Simulation summary

Ga2Ba3N4 (C2/c, No. 15) by r2SCAN => band gap pressure coefficient 10.2 meV/GPa, theoretical ∂Eg/∂(ln V) -0.78 eV, theoretical rate of change of the minimum vertical gap with the natural logarithm of volume -1.53 eV, bulk modulus under hydrostatic loading 76.1 GPa
RuMg2Na2H8 (Pbam, No. 55) by r2SCAN => band gap pressure coefficient 47.7 meV/GPa, theoretical ∂Eg/∂(ln V) -2.05 eV, theoretical rate of change of the minimum vertical gap with the natural logarithm of volume -3.09 eV, bulk modulus under hydrostatic loading 43.1 GPa